DFT results

Ge2Ni4Sn2Ti3 [Immm] by SevenNet-l3i5 (machine-learned potential) -> ΔEf -0.42 eV/atom
AlGaSeTe3Zn [P1] by PBEsol+D3(BJ) -> ΔEf -0.38 eV/atom
Ge2Sb3ScTe8 [Cm] by r2SCAN+rVV10 -> ΔEf -0.15 eV/atom
HfS6SnTi [Cm] by r2SCAN+D3(BJ) -> ΔEf -1.31 eV/atom
MoW3Te8 [Pm] by rev-vdW-DF2 (remark: doubtful: it includes the strain energy of another functional's geometry) -> ΔEf -0.03 eV/atom
MoPt3Pd3 [P63/m] by r2SCAN -> ΔEf -0.20 eV/atom
Bi2O10Se3 [C2/c] by r2SCAN+rVV10 -> ΔEf -1.06 eV/atom
YTi2Al4 [I4/mmm] by PBEsol -> ΔEf -0.44 eV/atom